Calculated properties

PBEsol gives La2Pt3Si (space group Pmm2) a formation energy of -1.07 eV/atom.
SevenNet-0 (machine-learned potential) predicts that AlC₂CsO₆ (space group R3̄) has a formation energy of -1.97 eV/atom.